When substitutional P on an In site near the Al2O3/InP(001) interface with In-terminated InP (0.9 Å deep in InP, measured from interface 1 (upper cation-terminated (001) face of InP against Al2O3), 2 O + 2 P neighbours) is calculated with DFT-HSE06 (remark: one site in one model; one charge is only metastable; a charge may be bound only by the small cell; this method missed its lab check; includes rebonding), the vertical level above valence band of InP (charge +1 to +2) is 0.15 eV, the relaxation energy after the vertical transition (charge +1 to +2) is 1.23 eV and the mass-weighted displacement ΔQ between the charge states (+2/+1) is 18.9 amu^½ Å.